Computed values

r²SCAN predicts that ZrNbCAs [P-3m1, trigonal] has a shortest Nb–C bond length of 2.26 angstrom, a shortest Zr–C bond length of 2.33 angstrom and a shortest Nb–As bond length of 2.66 angstrom.